Computed values

La2Pd3Ga4Al (P-4m2, tetragonal) by r2SCAN → electrons per atom (filled shells, La 5d) 2.0, band centre from the Fermi level (filled shells, La 5d) -2.30 eV, electrons per atom (filled shells, La 4f) 0.2, band centre from the Fermi level (filled shells, La 4f) -1.67 eV, electrons per atom (filled shells, Pd 4d) 9.2, band centre from the Fermi level (filled shells, Pd 4d) -3.38 eV
Nb2NiOsSn2 (I-42d, tetragonal) by r2SCAN → electrons per atom (filled shells, Sn 5s) 1.3, band centre from the valence band top (filled shells, Sn 5s) -8.02 eV, electrons per atom (filled shells, Sn 5p) 2.9, band centre from the valence band top (filled shells, Sn 5p) -3.02 eV
Ag2ScGaSe4 (I-4, tetragonal) by r²SCAN+rVV10 → electrons per atom (filled shells, Ga 4p) 1.7, electrons per atom (filled shells, Se 4p) 4.7, band centre from the valence band top (filled shells, Se 4p) -2.35 eV
Ni3Bi4 (C2/m) by r2SCAN → electrons per atom (filled shells, Ni 3d) 8.9, band centre from the Fermi level (filled shells, Ni 3d) -1.89 eV, electrons per atom (filled shells, Bi 6s) 1.9, band centre from the Fermi level (filled shells, Bi 6s) -11.13 eV, electrons per atom (filled shells, Bi 6p) 3.3, band centre from the Fermi level (filled shells, Bi 6p) -3.23 eV
Sc2CrAuC (P4/mmm, tetragonal) by r2SCAN → electrons per atom (filled shells, Sc 3d) 1.8, band centre from the Fermi level (filled shells, Sc 3d) -2.30 eV, electrons per atom (filled shells, Cr 3d) 4.9, band centre from the Fermi level (filled shells, Cr 3d) -2.18 eV, electrons per atom (filled shells, Au 5d) 9.6, band centre from the Fermi level (filled shells, Au 5d) -4.71 eV
Rb5As2Br2 (Cmce) by r²SCAN+rVV10 → electrons per atom (filled shells, Rb 4p) 6.0, band centre from the valence band top (filled shells, Rb 4p) -12.40 eV, electrons per atom (filled shells, As 4s) 1.7, band centre from the valence band top (filled shells, As 4s) -9.73 eV, electrons per atom (filled shells, As 4p) 4.2, band centre from the valence band top (filled shells, As 4p) -1.67 eV
NH4C2HO4 (P21/c, monoclinic) by r²SCAN+rVV10 → electrons per atom (filled shells, C 2p) 1.9, band centre from the valence band top (filled shells, C 2p) -6.34 eV, electrons per atom (filled shells, H 1s) 0.5, band centre from the valence band top (filled shells, H 1s) -7.25 eV, electrons per atom (filled shells, O 2p) 4.7, band centre from the valence band top (filled shells, O 2p) -3.42 eV
Sr3ScAs3 (Cmce, orthorhombic) by r²SCAN+rVV10 → electrons per atom (filled shells, Sc 3d) 1.8, electrons per atom (filled shells, As 4s) 1.7, band centre from the valence band top (filled shells, As 4s) -9.21 eV, electrons per atom (filled shells, As 4p) 4.7, band centre from the valence band top (filled shells, As 4p) -1.13 eV